Computed values

Calculations on a Ga atom (neighbours O at 1.86, 1.88, 1.89, 1.97 and 1.98 Å; nearest metal Ga at 2.88 Å; 3.97 Å from the defect) at an O vacancy (charge +2; the missing O was bonded to 2 In and 1 Ga; nearest metals In at 2.1 Å, In at 2.7 Å, Ga at 3.0 Å, Ga at 3.0 Å and Ga at 3.2 Å) in amorphous In-Ga oxide (In:Ga = 1:1) with r²SCAN (remark: such values missed their lab check; a learned potential made the glass; includes a lasting rearrangement of the glass) yield a quadrupole coupling C_Q of ⁷¹Ga of 11.2 MHz and a field-gradient asymmetry η of 0.84.
With r²SCAN, we obtain for a Ga atom (bonded to 4 O at 1.79 to 1.99 Å) in amorphous Ga-Zn mixed oxide with a molar Ga-to-Zn ratio of 1:2 (defect-free, quenched sample 6) (remark: such values missed their lab check; a learned potential made the glass) a quadrupole coupling C_Q of ⁷¹Ga of 28.3 MHz and a field-gradient asymmetry η of 0.45.
With LAK on r2SCAN geometries, we obtain for a Ga atom (bonded to 4 O; 2.90 Å from the defect) at an O vacancy with one H 2.7 Å away (charge -1; as H on metal; the missing O was bonded to 1 In, 1 Ga and 1 Zn; the metals nearest to the vacant site are In at 1.3 Å, Ga at 1.6 Å, Zn at 2.7 Å, In at 3.1 Å and Ga at 3.4 Å) in a-InGaZnO4 (cooling rate 270 K/ps) (remark: such values missed their lab check; a learned potential made the glass; metals trap two of the electrons, and in HSE06 such forms are almost never as stable as charge +1; the sign means little, as η is near 1) a quadrupole coupling C_Q of ⁷¹Ga of -19.7 MHz.
Calculations on a Ga atom (bonded to 4 O; 3.90 Å from the defect) (the higher in coupling of 2 such) at an O vacancy (charge 0; the missing O was bonded to 1 In and 2 Ga; nearest metals Ga at 1.7 Å, Ga at 1.8 Å, In at 2.6 Å, In at 3.2 Å and Zn at 3.5 Å) in amorphous oxide with a metal composition of In:Ga:Zn = 2:3:1 with LAK on r2SCAN geometries (remark: such values missed their lab check; a learned potential made the glass) yield a quadrupole coupling C_Q of ⁷¹Ga of 13.4 MHz.
Calculations on a Ga atom (bonded to 4 O; to 5 O without the defect; 3.90 Å from the defect) at an O vacancy (charge 0; the missing O was bonded to 2 Ga and 1 Zn; nearest metals Ga at 1.5 Å, Ga at 1.7 Å, Ga at 3.5 Å, Ga at 3.6 Å and Zn at 3.6 Å) in amorphous Ga-Zn mixed oxide with a molar Ga-to-Zn ratio of 1:1 with HSE06 on r2SCAN geometries (remark: such values missed their lab check; a learned potential made the glass; includes a lasting rearrangement of the glass) yield a quadrupole coupling C_Q of ⁷¹Ga of -20.8 MHz.
Calculations on a Ga atom (bonded to 5 O; 3.39 Å from the defect) at an O vacancy holding one H (charge +1; as H on metal; the missing O was bonded to 1 In and 2 Ga; nearest metals Ga at 2.1 Å, In at 2.5 Å, Ga at 2.6 Å, Ga at 3.2 Å and Ga at 3.4 Å) in amorphous oxide with a metal composition of In:Ga:Zn = 1:4:1 with r²SCAN (remark: such values missed their lab check; a learned potential made the glass) yield a quadrupole coupling C_Q of ⁷¹Ga of 3.0 MHz and a field-gradient asymmetry η of 0.26.
With HSE06 on r2SCAN geometries, we obtain for a Ga atom (bonded to 5 O; 3.22 Å from the defect) at interstitial H (charge -1; as a hydroxyl; nearest metals Ga at 2.5 Å, Ga at 2.5 Å, Ga at 2.7 Å, Ga at 3.2 Å and Ga at 3.2 Å) in non-crystalline Ga2O3 (remark: such values missed their lab check; a learned potential made the glass; metals trap two of the electrons) a quadrupole coupling C_Q of ⁷¹Ga of -19.4 MHz.
Calculations on a Ga atom (bonded to 4 O; 3.13 Å from the defect) at interstitial H (charge +1; as a hydroxyl; nearest metals Ga at 2.3 Å, Ga at 2.4 Å, Zn at 2.5 Å, Zn at 2.9 Å and Ga at 3.1 Å) in amorphous oxide with a metal composition of In:Ga:Zn = 1:3:2 with HSE06 on r2SCAN geometries (remark: such values missed their lab check; a learned potential made the glass; includes a lasting rearrangement of the glass) yield a quadrupole coupling C_Q of ⁷¹Ga of -19.5 MHz.
Calculations on a Ga atom (bonded to 4 O at 1.82 to 1.87 Å) (the highest in coupling of 3 such) in amorphous In-Ga mixed oxide with a molar In-to-Ga ratio of 1:5 (defect-free, quenched sample 4) with r²SCAN (remark: such values missed their lab check; a learned potential made the glass) yield a quadrupole coupling C_Q of ⁷¹Ga of 18.8 MHz and a field-gradient asymmetry η of 0.36.
Calculations on a Ga atom (bonded to 4 O; 3.74 Å from the defect) at an O vacancy holding one H (charge -1; as H on metal; the missing O was bonded to 1 In and 2 Zn; nearest metals Zn at 1.6 Å, Zn at 1.8 Å, In at 1.8 Å, Zn at 2.8 Å and In at 2.9 Å) in amorphous oxide with a metal composition of In:Ga:Zn = 1:1:4 with LAK on r2SCAN geometries (remark: such values missed their lab check; a learned potential made the glass; metals trap two of the electrons, and in HSE06 such forms are almost never as stable as charge +1; the sign means little, as η is near 1) yield a quadrupole coupling C_Q of ⁷¹Ga of 13.0 MHz.
Calculations on a Ga atom (bonded to 5 O; 3.70 Å from the defect) at an O vacancy (charge 0; the missing O was bonded to 3 In and 1 Ga; nearest metals In at 1.9 Å, In at 2.1 Å, In at 2.4 Å, Ga at 2.4 Å and Ga at 3.7 Å) in amorphous oxide with a metal composition of In:Ga:Zn = 3:2:1 with HSE06 on r2SCAN geometries (remark: such values missed their lab check; a learned potential made the glass; it may ionize in a larger cell) yield a quadrupole coupling C_Q of ⁷¹Ga of -23.3 MHz.
Calculations on a Ga atom (bonded to 4 O; 3.06 Å from the defect) at an O vacancy with one H 3.6 Å away (charge -1; as H on metal; the missing O was bonded to 2 Ga and 1 Zn; the metals nearest to the vacant site are Ga at 1.5 Å, Ga at 1.6 Å, Zn at 2.1 Å, Ga at 3.2 Å and Ga at 3.2 Å) in amorphous Ga-Zn mixed oxide with a molar Ga-to-Zn ratio of 2:1 with r²SCAN (remark: such values missed their lab check; a learned potential made the glass; metals trap two of the electrons; includes a lasting rearrangement of the glass) yield a quadrupole coupling C_Q of ⁷¹Ga of 13.9 MHz and a field-gradient asymmetry η of 0.60.
With LAK on r2SCAN geometries, we obtain for a Ga atom (bonded to 5 O; to 4 O without the defect; 3.58 Å from the defect) at an O vacancy (charge 0; the missing O was bonded to 3 Ga; nearest metals Ga at 1.6 Å, Ga at 2.0 Å, Ga at 2.1 Å, In at 3.3 Å and Ga at 3.4 Å) in amorphous In-Ga mixed oxide with a molar In-to-Ga ratio of 1:2 (remark: such values missed their lab check; a learned potential made the glass; includes a lasting rearrangement of the glass) a quadrupole coupling C_Q of ⁷¹Ga of -15.5 MHz.
With LAK on r2SCAN geometries, we obtain for a Ga atom (bonded to 4 O; 2.58 Å from the defect) at an O vacancy holding one H (charge +1; as H on metal; the missing O was bonded to 3 Ga; nearest metals Ga at 1.7 Å, Ga at 1.8 Å, Ga at 2.6 Å, Ga at 3.3 Å and Ga at 3.4 Å) in amorphous Ga-Zn oxide (Ga:Zn = 5:1) (remark: such values missed their lab check; a learned potential made the glass; includes a lasting rearrangement of the glass) a quadrupole coupling C_Q of ⁷¹Ga of 19.2 MHz.
Calculations on a Ga atom (bonded to 4 O; 3.08 Å from the defect) at an O vacancy holding one H (charge -1; as H on metal; the missing O was bonded to 2 In and 1 Ga; nearest metals Ga at 2.0 Å, In at 2.4 Å, In at 2.4 Å, Zn at 3.1 Å and Ga at 3.1 Å) in amorphous oxide with a metal composition of In:Ga:Zn = 2:1:3 with r²SCAN (remark: such values missed their lab check; a learned potential made the glass; it may ionize in a larger cell; metals trap two of the electrons, and in HSE06 such forms are almost never as stable as charge +1; includes a lasting rearrangement of the glass) yield a quadrupole coupling C_Q of ⁷¹Ga of 14.9 MHz and a field-gradient asymmetry η of 0.34.